Simulation summary

TiVGe2Si2 in C2, No. 5 by GGA-PBEsol -> ⟨d_NN⟩ (V site, 14-fold coordination) 2.819 Å
VTaGe2Si2 in C2, No. 5 by GGA-PBEsol -> ⟨d_NN⟩ (V site, 14-fold coordination) 2.849 Å